Task: estimate the GGA-PBEsol result for chalcopyrite AlCuS₂ (fixed CuGaS₂ cell).
Answer: average distance from each atom to its closest neighbor 2.278 angstrom and average distance from the Al site to its 4 nearest neighbors 2.275 angstrom

Task: estimate the rev-vdW-DF2 result for W₂NbTaS₈ (No. 187) (fixed TaNbW₂Se₈ cell).
Answer: average distance from each atom to its closest neighbor 2.481 angstrom and average distance from the S site to its 3 nearest neighbors 2.481 angstrom